Calculated properties

- TiMn3Au8 in Immm: DFT (r2SCAN) mean bond length at the Ti site for 10-fold coordination 2.809 angstrom
- Zr2TiTe2 in Cmcm: r²SCAN+D3(BJ) mean bond length at the Ti site for 10-fold coordination 3.110 angstrom